Simulation summary

Nd2PdO4 (I4/mmm) | r²SCAN | calculated density 7.68 g/cm³ | E_hull (compound itself excluded from the hull) 55 meV per atom; vs experiment: density = 7.654 g/cm³ (X-ray density, X-ray powder diffraction)
Zr2(CN2)N2 (P6_3/mmc) | r²SCAN | total magnetic moment per atom 0.00 Bohr magnetons per atom
CuMgBeAlS4 (I-4) | r²SCAN | energy of the self-trapped hole level above the valence band maximum 0.37 eV | STH binding energy 0.13 eV
NbFe10Co18Ni4Cu2Ga13 (Pm) | r²SCAN (remark: the magnetic order is undecided) | total magnetic moment per atom 0.00 Bohr magnetons per atom
Lu2O2Te (Pnma) | HSE | calculated direct band gap 3.20 eV | calculated SOC-corrected band gap 2.63 eV
BiNb3O10 (Fddd) | r²SCAN | V/N 13.7 Å³/atom
BeCN2 (Cmc21), interstitial H | r2SCAN, against HSE06's band edges | H⁺ interstitial formation energy at the top of the valence band (chemical potential from H2 gas) -0.44 eV
Sr7CuTa4V4O24 (P1) | r2SCAN+U | maximum atomic magnetic moment μ_max 1.48 Bohr magnetons | saturation magnetisation μ_0M_s 0.17 T | energy gain of the FM state over the most stable alternative spin configuration 2 meV per magnetic atom
Zr6ZnSb2 (P-62m), (30-31) surface | r²SCAN | γ_surf 1.80 J/m2
La7YBi7IO32 (P1) | r²SCAN | modulus of rigidity (G) 43 GPa | Young modulus 116 GPa
Sr5As2Te2 (Cmcm) | r2SCAN+rVV10 | total magnetic moment per atom 0.00 Bohr magnetons per atom
La2Pd2Bi (P4/mbm) | r²SCAN | E_form -0.97 eV atom⁻¹
Au5In (R32) | r2SCAN+rVV10 | calculated density 17.10 g/cm³ | E_hull (compound itself excluded from the hull) 0 meV per atom | E_coh 3.66 eV atom⁻¹ | electronic DOS g(E_F) 0.28 per eV per atom
U2Ni9Al (Immm) | GGA-PBEsol (remark: the magnetic order is undecided) | total magnetic moment per atom 0.00 Bohr magnetons per atom
MgPt9Au4(010) surface (Cmmm) | r²SCAN | γ_surf 1.13 J/m2
Mg31Pd2Zr15O64 (Pm) | HSE | calculated band gap 2.34 eV